Simulation summary

Formula & Symmetry & Case & Method & Remark & Result \\
\hline
4H-carborundum & - & (P$_{C}$ + V$_{C}$) complex, 4H polytype, charge 0, spin 1/2, on the hexagonal site of C and the quasi-cubic site of C, about Cs symmetry & r²SCAN on HSE06 geometries & this charge is never the stable one & total spin population on the C atoms 0.32 electrons; total spin population on the P atoms 0.01 electrons; total spin population on the Si atoms 0.68 electrons \\
diamond (carbon) & - & Cu$_{C}$, charge -1, spin 1, about C2v symmetry & r²SCAN on HSE06 geometries & - & total spin population on the C atoms 1.42 electrons; total spin population on the Cu atoms 0.58 electrons \\
diamond cubic elemental silicon & Fd$\bar{3}$m, cubic & (S$_{Si}$ + C$_{i}$) complex, charge +1, spin 1/2, about Cs symmetry & PBEsol on HSE06 geometries & another electronic state than HSE06's & total spin population on the C atoms 0.10 electrons; total spin population on the S atoms 0.01 electrons; total spin population on the Si atoms 0.90 electrons \\
monoclinic hafnium(IV) oxide & P2$_1$/c, monoclinic & (C$_{O}$ + V$_{O}$) complex, charge +1, spin 1/2, on the O site with 4 Hf at a mean 2.20 Å and the O site with 3 Hf at a mean 2.08 Å, about C1 symmetry & DD-PBE0 on HSE06 geometries & this charge is never the stable one & total spin population on the C atoms 0.69 electrons; total spin population on the Hf atoms 0.11 electrons; total spin population on the O atoms 0.20 electrons \\
low quartz (silicon(IV) oxide) & - & (C$_{Si}$ + V$_{O}$) complex, charge -1, spin 1/2, about C1 symmetry & r²SCAN on HSE06 geometries & - & total spin population on the C atoms 0.69 electrons; total spin population on the O atoms 0.23 electrons; total spin population on the Si atoms 0.08 electrons \\
beta-trisilicon tetranitride & P6$_3$/m, hexagonal & (C$_{Si}$ + C$_{Si}$) complex, charge +1, spin 1/2, about Cs symmetry & PBEsol on HSE06 geometries & - & total spin population on the C atoms -0.01 electrons; total spin population on the N atoms 0.98 electrons; total spin population on the Si atoms 0.02 electrons \\
wurtzite ZnO & P63mc & C on O's site, charge -1, spin 1/2, about C1 symmetry & DD-PBE0 on HSE06 geometries & - & total spin population on the C atoms 0.62 electrons; total spin population on the O atoms 0.15 electrons; total spin population on the Zn atoms 0.22 electrons \\
monoclinic gallium sesquioxide & - & (C$_{O}$ + N$_{O}$) complex, charge 0, spin 1/2, on the O site with 3 Ga at a mean 1.87 Å and the O site with 3 Ga at a mean 1.87 Å, about Cs symmetry & DFT-HSE06 & this charge is never the stable one & total spin population on the C atoms 0.50 electrons; total spin population on the Ga atoms 0.20 electrons; total spin population on the N atoms 0.14 electrons; total spin population on the O atoms 0.16 electrons \\